Computed values

* rhombohedral GeSb2Te4(0001) covered by zinc-blende AlSb(111)B: r²SCAN+rVV10 with HSE06 band edges valence offset (film less substrate) 0.376 eV, conduction offset (film less substrate) 1.70 eV
* orthorhombic Sr2Sn(001) covered by cubic LiBr(100): r²SCAN+rVV10 with HSE06 band edges valence offset (film less substrate) -4.82 eV, conduction offset (film less substrate) 0.790 eV
* P63/mmc LaSeF(10-10) on Pnma CsPbBr3(010): r²SCAN+rVV10 with HSE06 band edges valence offset (film less substrate) -0.890 eV, conduction offset (film less substrate) -0.109 eV
* R-3c LaAlO3(10-14) on Fm-3m CeO2(110): r²SCAN+rVV10 with HSE06 band edges valence offset (film less substrate) 0.145 eV, conduction offset (film less substrate) 1.91 eV
* rhombohedral RbYS2(10-11) covered by rock-salt KF(100): r²SCAN+rVV10 with HSE06 band edges valence offset (film less substrate) -2.51 eV, conduction offset (film less substrate) 2.67 eV
* rhombohedral KNdTe2(0001) covered by tetragonal Ca4As2O(101): r²SCAN+rVV10 with HSE06 band edges (remark: 4f levels left out) valence offset (film less substrate) 0.916 eV, conduction offset (film less substrate) 1.19 eV
* R-3 ScCl3(0001) on P21/m V2O5(001): r²SCAN+rVV10 with HSE06 band edges valence offset (film less substrate) 0.924 eV, conduction offset (film less substrate) 3.24 eV
* tetragonal PbTiO3(100) covered by hexagonal BaAgP(10-10): r²SCAN+rVV10 with HSE06 band edges valence offset (film less substrate) 2.38 eV, conduction offset (film less substrate) 0.258 eV